DFT results

At the r2SCAN+rVV10 level, polar orthorhombic (Pca21) HfO2 with Al on 6.25% of the cation sites, compensating vacancies on 1.56% of the O sites and uncompensated vacancies on 3.12% of the O sites (stress-free, one quasi-random Hf30Al2O61 cell) (remark: not checked against measurements) shows a mean static permittivity (at fixed strain) of 21.3, a mean optical permittivity of 5.00, a static permittivity along the long axis a (at fixed strain) of 18.8, a static permittivity along b (at fixed strain) of 22.7 and a static permittivity along the polar axis c (at fixed strain) of 22.3.
According to r2SCAN, the monoclinic P21/c phase of Hf0.5Zr0.5O2 with 3.12 cat.% Mg, a compensating O-vacancy site fraction of 1.56% and an uncompensated one of 3.12% (0 GPa, Zr16Hf15MgO61 quasirandom supercell, single configuration) (remark: not checked against measurements) has a mean static permittivity (at fixed strain) of 19.0, a mean optical permittivity of 5.11, a lowest principal static permittivity (at fixed strain) of 15.7, a middle principal static permittivity (at fixed strain) of 19.7 and a highest principal static permittivity (at fixed strain) of 21.6.
According to r2SCAN+rVV10, ZrO2 in the tetragonal P42/nmc structure with V replacing 12.5% of the cations and N replacing 6.25% of the anions (0 GPa, Zr28V4O60N4 quasirandom supercell, single configuration) (remark: this method missed its lab check; the tetragonal cell is distorted, and is tetragonal only on average) has a mean static permittivity (at fixed strain) of 37.0, a lowest principal static permittivity (at fixed strain) of 20.2, a middle principal static permittivity (at fixed strain) of 41.1 and a highest principal static permittivity (at fixed strain) of 49.8.
According to r2SCAN, Zn-doped tetragonal (P42/nmc) Hf0.5Zr0.5O2 with Zn on 3.12% of cation sites and compensating vacancies on 1.56% of O sites (coherent with the (111) plane of the polar phase at 0% biaxial strain, in its own most stable orientation, one SQS supercell (Zr16Hf15ZnO63)) (remark: the same calculation in r2SCAN+rVV10 missed its lab check) has a mean static permittivity (at fixed strain) of 65.5, a static permittivity normal to the film (at fixed strain, with its fourfold axis at about 55° to the film's normal) of 78.9, a lowest principal static permittivity (at fixed strain) of 19.5, a middle principal static permittivity (at fixed strain) of 74.4 and a highest principal static permittivity (at fixed strain) of 102.4.
According to r2SCAN+rVV10 with PBEsol's Born charges and ε∞, anatase TiO2:In,Cl (1 In replacing Ti, 1 Cl replacing O, 8-formula-unit cell) (most stable of the configurations tested, unstressed P1 structure, axes as in ideal anatase with a ≤ b, single-domain constant-strain values at 0 K) (remark: this method missed its lab check; functionals give different forms of the anatase cell; functionals disagree on how polar it is) has a mean static permittivity of 22.8, a static permittivity along a of 31.6, a static permittivity along b of 17.1 and a static permittivity along c of 19.5.
According to LDA, perovskite (SrTiO3)_8 containing 6 substitutional Zr at Ti positions (single quasirandom supercell, lattice fixed at its zero-stress parameters, P21 symmetry, a ≤ b ≤ c in pseudocubic notation, single-domain state at 0 K) (remark: the same calculation in r2SCAN+rVV10 missed its lab check; the cell is polar, so this may be a frozen ferroelectric's response; omits the quantum motion that keeps real SrTiO3 non-polar) has a mean static permittivity of 43.9, a static permittivity along a of 51.6, a static permittivity along b of 44.8 and a static permittivity along c of 35.4.
At the r2SCAN+rVV10 level, 6.25 cat.% Gd + 6.25 cat.% Sc co-doped tetragonal ZrO2 (P42/nmc) with compensating O vacancies on 3.12% of O sites (0 GPa, Zr28Gd2Sc2O62 quasirandom supercell, single configuration) (remark: this method missed its lab check) shows a mean static permittivity (at fixed strain) of 34.2, a lowest principal static permittivity (at fixed strain) of 26.7, a middle principal static permittivity (at fixed strain) of 31.2 and a highest principal static permittivity (at fixed strain) of 44.9.
At the LDA level, perovskite (SrTiO3)_8 containing 5 substitutional Ba at Sr positions (one quasi-random cell, stress-free, space group Cm, pseudocubic axes a ≤ b ≤ c, single domain at 0 K and fixed strain) (remark: the same calculation in r2SCAN+rVV10 missed its lab check; functionals disagree over twofold along one direction; the cell is polar, so this may be a frozen ferroelectric's response; omits the quantum motion that keeps real SrTiO3 non-polar) shows a mean static permittivity of 190, a static permittivity along a of 213, a static permittivity along b of 178 and a static permittivity along c of 178.
At the LDA level, Gd+Ta co-substituted Hf0.5Zr0.5O2 with the tetragonal P42/nmc structure (cation-site fractions: 6.25% Gd, 6.25% Ta) (0 GPa, Hf14Zr14Gd2Ta2O64 quasirandom supercell, single configuration) (remark: the same calculation in r2SCAN+rVV10 missed its lab check; linear only in small fields) shows a mean static permittivity (at fixed strain) of 46.5, a lowest principal static permittivity (at fixed strain) of 23.3, a middle principal static permittivity (at fixed strain) of 52.4 and a highest principal static permittivity (at fixed strain) of 63.7.
According to LDA, a (001) superlattice of rutile TiO2 and GeO2 (2 and 2 cation planes in turn, stress-free, space group P-421m, the ideal rutile cell's axes a ≤ b, single domain at 0 K and fixed strain) (remark: the same calculation in r2SCAN+rVV10 missed its lab check; undoped rutile TiO2 comes out much too soft) has a mean static permittivity of 120, a static permittivity normal to the layers of 29.2, a static permittivity along a of 166, a static permittivity along b of 166 and a static permittivity along c of 29.2.
At the r2SCAN+rVV10 with PBEsol's Born charges and ε∞ level, anatase-type TiO2 containing 1 oxygen vacancy and 1 Ti-site Ca for every 16 formula units (lowest arrangement found, stress-free, space group Pm, the ideal anatase cell's axes a ≤ b, single domain at 0 K and fixed strain) (remark: this method missed its lab check; functionals give different space groups; the cell is polar, so this may be a frozen ferroelectric's response) shows a mean static permittivity of 44.1, a static permittivity along a of 54.3, a static permittivity along b of 53.4 and a static permittivity along c of 24.6.
At the r2SCAN level, Y-doped tetragonal (P42/nmc) ZrO2 with Y on 6.25% of cation sites and compensating vacancies on 1.56% of O sites (coherent with the (001) plane of the polar phase at +1% biaxial strain, in its own most stable orientation, one SQS supercell (Zr30Y2O63)) (remark: the same calculation in r2SCAN+rVV10 missed its lab check; the tetragonal cell is distorted, and is tetragonal only on average) shows a mean static permittivity (at fixed strain) of 42.5, a static permittivity normal to the film (at fixed strain, with its fourfold axis in the film's plane) of 44.0, a lowest principal static permittivity (at fixed strain) of 18.8, a middle principal static permittivity (at fixed strain) of 35.1 and a highest principal static permittivity (at fixed strain) of 73.4.
According to HSE06, monoclinic Hf0.5Zr0.5O2, space group P21/c, doped with magnesium (9.38% of cation sites) and containing 4.69% compensating oxygen vacancies (0 GPa, Zr15Hf14Mg3O61 quasirandom supercell, single configuration) has a mean static permittivity (at fixed strain) of 17.2, a lowest principal static permittivity (at fixed strain) of 15.1, a middle principal static permittivity (at fixed strain) of 17.9 and a highest principal static permittivity (at fixed strain) of 18.5.
According to PBEsol, rutile-structured TiO2 ((110) film strained 50% of the way to the lattice of RhO2, space group Cmm2, the ideal rutile cell's axes a ≤ b, single domain at 0 K and fixed strain) (remark: the same calculation in r2SCAN+rVV10 missed its lab check; functionals disagree on how polar it is; the cell is polar, so this may be a frozen ferroelectric's response; undoped rutile TiO2 comes out much too soft) has a mean static permittivity of 223, a static permittivity normal to the film of 295, a static permittivity along a of 222, a static permittivity along b of 222 and a static permittivity along c of 224.
According to LDA, Al-doped tetragonal (P42/nmc) Hf0.5Zr0.5O2 with Al on 6.25% of cation sites and compensating vacancies on 1.56% of O sites (coherent with the (001) plane of the polar phase at +1% biaxial strain, in its own most stable orientation, one SQS supercell (Hf15Zr15Al2O63)) (remark: the same calculation in r2SCAN+rVV10 missed its lab check; the tetragonal cell is distorted, and is tetragonal only on average) has a mean static permittivity (at fixed strain) of 26.3, a static permittivity normal to the film (at fixed strain, with its fourfold axis in the film's plane) of 30.4, a lowest principal static permittivity (at fixed strain) of 18.9, a middle principal static permittivity (at fixed strain) of 28.6 and a highest principal static permittivity (at fixed strain) of 31.4.
According to PBEsol, anatase-type TiO2 containing 1 oxygen vacancy and 2 Ti-site Al for every 8 formula units (lowest arrangement found, (001) film at -2% biaxial strain, space group P-1, the ideal anatase cell's axes a ≤ b, single domain at 0 K and fixed strain) (remark: the same calculation in r2SCAN+rVV10 missed its lab check; the anatase cell is partly reconstructed; functionals give different forms of the anatase cell; its symmetry isn't settled) has a mean static permittivity of 19.1, a static permittivity normal to the film of 18.9, a static permittivity along a of 16.6, a static permittivity along b of 21.7 and a static permittivity along c of 19.0.